{"formula": "Rb7NaGe8", "sg": "Pa-3", "xc": "r²SCAN", "electrons per atom (filled shells, Rb 4p)": 6.0, "band centre from the valence band top (filled shells, Rb 4p) [eV]": -11.88, "electrons per atom (filled shells, Ge 4s)": 1.6, "band centre from the valence band top (filled shells, Ge 4s) [eV]": -6.71, "electrons per atom (filled shells, Ge 4p)": 3.0, "band centre from the valence band top (filled shells, Ge 4p) [eV]": -1.21}
{"formula": "Ga3Sn", "sg": "Fm-3m", "xc": "r²SCAN", "electrons per atom (filled shells, Sn 5p)": 2.2, "band centre from the Fermi level (filled shells, Sn 5p) [eV]": -3.79}
{"formula": "Ta8W2Mo", "sg": "C2/m", "xc": "r²SCAN", "electrons per atom (filled shells, Ta 5d)": 4.0, "band centre from the Fermi level (filled shells, Ta 5d) [eV]": -1.93, "electrons per atom (filled shells, W 5d)": 5.0, "band centre from the Fermi level (filled shells, W 5d) [eV]": -1.99, "electrons per atom (filled shells, Mo 4d)": 5.4, "band centre from the Fermi level (filled shells, Mo 4d) [eV]": -1.90}
{"formula": "MgZnTe2", "sg": "Cm", "xc": "r2SCAN+rVV10", "electrons per atom (filled shells, Zn 3d)": 10, "band centre from the valence band top (filled shells, Zn 3d) [eV]": -6.56, "electrons per atom (filled shells, Te 5s)": 1.9, "band centre from the valence band top (filled shells, Te 5s) [eV]": -10.56, "electrons per atom (filled shells, Te 5p)": 5.2, "band centre from the valence band top (filled shells, Te 5p) [eV]": -1.91}
{"formula": "Sc6Sb2Te3Se", "sg": "C2/m", "xc": "r²SCAN", "electrons per atom (filled shells, Te 5s)": 1.7, "band centre from the Fermi level (filled shells, Te 5s) [eV]": -12.62, "electrons per atom (filled shells, Te 5p)": 4.7, "band centre from the Fermi level (filled shells, Te 5p) [eV]": -4.24, "electrons per atom (filled shells, Se 4p)": 4.7, "band centre from the Fermi level (filled shells, Se 4p) [eV]": -5.38}
{"formula": "ScSe (scandium monoselenide)", "sg": "P-6m2", "xc": "r²SCAN", "electrons per atom (filled shells, Sc 3d)": 1.9, "band centre from the Fermi level (filled shells, Sc 3d) [eV]": -2.73, "electrons per atom (filled shells, Se 4p)": 4.7, "band centre from the Fermi level (filled shells, Se 4p) [eV]": -4.43}
{"formula": "Er2Mo3O10(SeO3)2·H2O", "sg": "P21/m", "xc": "r²SCAN", "electrons per atom (filled shells, Se 4p)": 2.1, "band centre from the valence band top (filled shells, Se 4p) [eV]": -4.96, "electrons per atom (filled shells, O 2p)": 4.8, "band centre from the valence band top (filled shells, O 2p) [eV]": -3.24}
{"formula": "CrTi2Se4", "sg": "C2/m", "xc": "r²SCAN", "electrons per atom (filled shells, Cr 3d)": 4.8, "band centre from the Fermi level (filled shells, Cr 3d) [eV]": -2.51, "electrons per atom (filled shells, Ti 3d)": 2.8, "band centre from the Fermi level (filled shells, Ti 3d) [eV]": -2.44, "electrons per atom (filled shells, Se 4p)": 4.6, "band centre from the Fermi level (filled shells, Se 4p) [eV]": -3.83}
{"formula": "In3Sn3Bi", "sg": "P-1", "xc": "r²SCAN", "electrons per atom (filled shells, In 5s)": 1.3, "band centre from the Fermi level (filled shells, In 5s) [eV]": -4.92, "electrons per atom (filled shells, In 5p)": 1.8, "band centre from the Fermi level (filled shells, In 5p) [eV]": -3.42, "electrons per atom (filled shells, Sn 5s)": 1.6, "band centre from the Fermi level (filled shells, Sn 5s) [eV]": -6.72}
{"formula": "C12H12BF2N3O", "sg": "P-1", "xc": "r2SCAN+rVV10", "electrons per atom (filled shells, C 2p)": 2.7, "band centre from the valence band top (filled shells, C 2p) [eV]": -4.76, "electrons per atom (filled shells, H 1s)": 0.7, "band centre from the valence band top (filled shells, H 1s) [eV]": -4.81, "electrons per atom (filled shells, B 2p)": 1.0, "band centre from the valence band top (filled shells, B 2p) [eV]": -6.88}
{"formula": "La10Ge3Sb3", "sg": "P-62m", "xc": "r²SCAN", "electrons per atom (filled shells, La 5d)": 2.1, "band centre from the Fermi level (filled shells, La 5d) [eV]": -1.69, "electrons per atom (filled shells, La 4f)": 0.1, "band centre from the Fermi level (filled shells, La 4f) [eV]": -1.41, "electrons per atom (filled shells, Ge 4s)": 1.4, "band centre from the Fermi level (filled shells, Ge 4s) [eV]": -7.77}
{"formula": "CsCmSiS4", "sg": "Pnma", "xc": "r2SCAN+rVV10", "electrons per atom (filled shells, Cs 5p)": 6.0, "band centre from the valence band top (filled shells, Cs 5p) [eV]": -7.44, "electrons per atom (filled shells, Cm 6d)": 1.8, "electrons per atom (filled shells, Cm 5f)": 7.1, "band centre from the valence band top (filled shells, Cm 5f) [eV]": -2.20, "electrons per atom (filled shells, Si 3p)": 2.2}
{"formula": "V8W5", "sg": "R-3m", "xc": "r²SCAN", "electrons per atom (filled shells, V 3d)": 4.0, "band centre from the Fermi level (filled shells, V 3d) [eV]": -1.81, "electrons per atom (filled shells, W 5d)": 5.0, "band centre from the Fermi level (filled shells, W 5d) [eV]": -2.47}
{"formula": "Y2Pd2Cu15", "sg": "R-3m", "xc": "r²SCAN", "electrons per atom (filled shells, Y 4d)": 2.1, "band centre from the Fermi level (filled shells, Y 4d) [eV]": -2.98, "electrons per atom (filled shells, Pd 4d)": 9.5, "band centre from the Fermi level (filled shells, Pd 4d) [eV]": -3.21, "electrons per atom (filled shells, Cu 3d)": 9.8, "band centre from the Fermi level (filled shells, Cu 3d) [eV]": -3.11}
{"formula": "Tl2BaMo2O8", "sg": "R-3m", "xc": "r²SCAN", "electrons per atom (filled shells, Mo 4d)": 3.5, "band centre from the valence band top (filled shells, Mo 4d) [eV]": -3.93, "electrons per atom (filled shells, O 2p)": 4.8, "band centre from the valence band top (filled shells, O 2p) [eV]": -2.23}
{"formula": "AuGaAl", "sg": "F-43m", "xc": "r²SCAN", "electrons per atom (filled shells, Au 5d)": 9.5, "band centre from the Fermi level (filled shells, Au 5d) [eV]": -6.13, "electrons per atom (filled shells, Ga 4s)": 1.2, "band centre from the Fermi level (filled shells, Ga 4s) [eV]": -6.75, "electrons per atom (filled shells, Ga 4p)": 2.3, "band centre from the Fermi level (filled shells, Ga 4p) [eV]": -3.78}
{"formula": "NiAs-type chromium monotelluride", "xc": "r²SCAN", "electrons per atom (filled shells, Cr 3d)": 4.9, "band centre from the Fermi level (filled shells, Cr 3d) [eV]": -2.23, "electrons per atom (filled shells, Te 5s)": 1.8, "band centre from the Fermi level (filled shells, Te 5s) [eV]": -12.10, "electrons per atom (filled shells, Te 5p)": 4.6, "band centre from the Fermi level (filled shells, Te 5p) [eV]": -3.83}
{"formula": "ScOF (scandium oxyfluoride)", "sg": "Pnma", "xc": "r²SCAN", "electrons per atom (filled shells, Sc 3d)": 1.1, "band centre from the valence band top (filled shells, Sc 3d) [eV]": -2.20, "electrons per atom (filled shells, O 2p)": 5.0, "band centre from the valence band top (filled shells, O 2p) [eV]": -1.03, "electrons per atom (filled shells, F 2p)": 5.6, "band centre from the valence band top (filled shells, F 2p) [eV]": -3.33}
{"formula": "Fe2Ge3", "sg": "R-3c", "xc": "r²SCAN", "electrons per atom (filled shells, Fe 3d)": 6.9, "band centre from the Fermi level (filled shells, Fe 3d) [eV]": -2.10, "electrons per atom (filled shells, Ge 4s)": 1.5, "band centre from the Fermi level (filled shells, Ge 4s) [eV]": -8.35, "electrons per atom (filled shells, Ge 4p)": 2.7, "band centre from the Fermi level (filled shells, Ge 4p) [eV]": -3.19}
{"formula": "C16H10N4O4PbS2", "sg": "P2/c", "xc": "r2SCAN+rVV10", "electrons per atom (filled shells, Pb 6s)": 1.9, "band centre from the valence band top (filled shells, Pb 6s) [eV]": -6.21, "electrons per atom (filled shells, Pb 6p)": 1.0, "band centre from the valence band top (filled shells, Pb 6p) [eV]": -3.31, "electrons per atom (filled shells, C 2p)": 2.6, "band centre from the valence band top (filled shells, C 2p) [eV]": -5.36}
{"formula": "C8H16FeN4Na2O4S2", "sg": "P21/c", "xc": "r2SCAN+rVV10", "electrons per atom (filled shells, Fe 3d)": 6.9, "band centre from the valence band top (filled shells, Fe 3d) [eV]": -1.24, "electrons per atom (filled shells, C 2p)": 3.0, "band centre from the valence band top (filled shells, C 2p) [eV]": -4.72, "electrons per atom (filled shells, O 2p)": 5.0, "band centre from the valence band top (filled shells, O 2p) [eV]": -3.89}
{"formula": "K3EuSi3O8(OH)2", "sg": "Pnma", "xc": "r²SCAN", "electrons per atom (filled shells, K 3p)": 6.0, "band centre from the valence band top (filled shells, K 3p) [eV]": -12.12, "electrons per atom (filled shells, Eu 5d)": 1.2, "band centre from the valence band top (filled shells, Eu 5d) [eV]": -2.91, "electrons per atom (filled shells, Eu 4f)": 6.2, "band centre from the valence band top (filled shells, Eu 4f) [eV]": -0.72}
{"formula": "Ti4VIr3", "sg": "Pmmm", "xc": "r²SCAN", "electrons per atom (filled shells, Ti 3d)": 2.9, "band centre from the Fermi level (filled shells, Ti 3d) [eV]": -2.68, "electrons per atom (filled shells, V 3d)": 4.1, "band centre from the Fermi level (filled shells, V 3d) [eV]": -1.25, "electrons per atom (filled shells, Ir 5d)": 7.9, "band centre from the Fermi level (filled shells, Ir 5d) [eV]": -4.03}
{"formula": "Ba2GeS3F2", "sg": "Pnma", "xc": "r²SCAN", "electrons per atom (filled shells, Ba 5p)": 6.0, "band centre from the valence band top (filled shells, Ba 5p) [eV]": -11.04, "electrons per atom (filled shells, Ge 4s)": 1.2, "band centre from the valence band top (filled shells, Ge 4s) [eV]": -9.46, "electrons per atom (filled shells, Ge 4p)": 1.9, "band centre from the valence band top (filled shells, Ge 4p) [eV]": -4.75}